{"compound": "corundum (Al2O3)", "system": "Ga_Al center, ground-state configuration in each charge state", "method": "DD-r2SCAN", "remark": "not checked against measurements", "Ω_rel at q = 0 [Å3]": 2.7, "formation energy sensitivity to equibiaxial tensile strain in the (001) plane for the defect with charge 0, ∂E_form/∂ε [meV/%]": -81, "slope of defect formation energy vs. axial tensile strain, uniaxial stress in the [100] direction, q = 0 [meV/%]": -29}